DFT results

Br4 Cl2 Cs2 Sn1 (space group I4/mmm, no. 139)
functional: DFT (LDA)
remark: doubtful: it includes the strain energy of another functional's geometry
ΔH$_{mix}$ relative to Cs$_2$SnCl$_6$ (Fm-3m) and Cs$_2$SnBr$_6$ (Fm-3m): 4.463 meV per atom